An In atom (bonded to 5 O; to 6 O without the defect; 3.17 Å from the defect) at an O vacancy (charge +2; the missing O was bonded to 3 In; nearest metals In at 2.3 Å, In at 2.3 Å, In at 2.5 Å, In at 3.1 Å and In at 3.2 Å) in a-InGaZnO (In:Ga:Zn = 10:1:1) was studied in HSE06 on r²SCAN geometries (remark: such values missed their lab check, which had only other elements; a learned potential made the glass), where its nuclear quadrupole interaction constant C_Q(¹¹⁵In) equals 194 MHz.

anatase TiO2 with 1 Si for Ti in 8 formula units ((101) film at -2% biaxial strain, space group Cm, the ideal anatase cell's axes, single domain at 0 K and fixed strain) was studied in LDA (remark: the same calculation in r2SCAN+rVV10 missed its lab check), where its orientationally averaged static dielectric constant equals 30.4, its static dielectric constant ε_s normal to the film plane equals 39.2, its static dielectric constant ε_0 in the a direction equals 39.1, its b-axis static k value equals 30.0 and its total (ionic + electronic) dielectric constant in the c direction equals 22.1.

aqueous Si-N bond rupture in the Si(OSiH3)(NH2)2-NHSiH3 cluster model of Si oxynitride with HF2⁻ as the etching species (3 extra explicit H2O, [etchant] = 1 M, associative pathway) was studied in LC-ωPBE-D3(BJ)/SMD//B3LYP-D4 (remark: this method missed its lab check), where its complexation free energy at 25 °C (reactant complex minus separated reactants) equals 27.5 kJ mol⁻¹, its Gibbs energy of activation Δ‡G for TS1 measured from the isolated reactants (formation of the Si-F bond, 25 °C) equals 43.3 kJ mol⁻¹, its Gibbs free energy of the first intermediate (adduct) relative to the separated reactants at 25 °C equals -30.3 kJ mol⁻¹, its ΔG(separated reactants → adduct Int2) at 25 °C equals 51.5 kJ mol⁻¹, its ΔG(INT3, adduct) vs. separated reactants at 25 °C equals 10.3 kJ mol⁻¹ and its ΔG‡ of TS4 (Si–N bond scission) measured from the separated reactants at 25 °C equals 34.9 kJ mol⁻¹.

Within RPBE//r²SCAN+rVV10, the reaction HI(g) → I(surface) + 1/2 H2(g) on iodine-modified NiSi(010) (initially bare, 3.5 adsorbed I/nm², Pnma indexing with b as the smallest lattice constant) (surface area of 1.13 nm² per cell) (remark: not checked against measurements; a rebuilt layer, which a real surface needn't reach; the starting surface has a lower form) is found to have an average reaction energy from zero to this coverage of -0.95 eV.